Computed values

Calculations on a Zn interstitial in diamond (C) with hybrid DFT (HSE06) yield a d$_{min}$(Zn–C), q = +2 of 1.73 Å, a d$_{min}$(Zn–C), q = 0 of 1.71 Å, a d$_{min}$(Zn–C), q = -1 of 1.75 Å and a d$_{min}$(Zn–C), q = -2 of 1.76 Å.